Simulation summary

Task: estimate the DFT-PBEsol result for K$_{2}$FeRuO$_{6}$ (R3m, no. 160) (uniaxially strained by -0.5% along [0001]).
Answer: volume 13.3 Å³ per atom

Task: estimate the PET-OMat-S (machine-learned potential) result for HfZr$_{4}$Zn$_{5}$ (P4/mmm, no. 123) (uniaxially strained by -0.8% along [100]).
Answer: volume 18.5 Å³ per atom

Task: estimate the PET-OMAD-S (machine-learned potential) result for Ti$_{3}$Ga$_{4}$ (Immm, no. 71).
Answer: volume 15.4 Å³ per atom

Q: What does N12 give for Ni$_{2}$Al$_{3}$ (I4/mmm, no. 139) (uniaxially strained by -1.2% along [100])?
A: The volume is 12.1 Å³ per atom.

Task: estimate the MACE-MPA-0+D3(BJ) (machine-learned potential) result for ScCr$_{2}$AlO$_{6}$ (R3, no. 146).
Answer: volume 10.1 Å³ per atom

Task: estimate the optB88-vdW result for CsLaTa$_{2}$O$_{6}$ (Fm$\bar{3}$m, no. 225).
Answer: volume 13.7 Å³ per atom

Q: What does DFT-r2SCAN give for CuCdAlS3 (Cm)?
A: The volume is 20.5 Å³ per atom.

Task: estimate the MACE-MPA-0 (machine-learned potential) result for TiCoSi (P$\bar{6}$2m, no. 189) (-4.5% biaxial strain parallel to (10$\bar{1}$0)).
Answer: volume 12.4 Å³ per atom